monoclinic ZrO2 (P21/c), Sc–Ta defect pair (Sc(Zr)–Ta(Zr)), charge -1, spin 1/2, about C1 symmetry, nucleus: Zr with 7 O at 2.05 to 2.28 Å, 3.45 Å from the atom with the most spin / r2SCAN on HSE06 geometries (remark: hardly checked against measurements for such a metal; the isotropic part lacks core polarization; in a test radical the isotropic part was over 25% off the all-electron value) / ⁹¹Zr anisotropic hyperfine coupling constant b (A∥ = a + 2b) 0.55 MHz